Simulation summary

3C-SiC (F-43m) with In on 3.7% of the C sites (1.8×10²¹ cm⁻³), periodic array of neutral dopants, at the undoped r2SCAN lattice, no spin-orbit coupling | HSE06 on r2SCAN geometries (remark: not checked against measurements; one dopant per cell can't show mixed charge states; dopant states pin the Fermi level, so the carrier count is an estimate) | number of free electrons per dopant: 0.05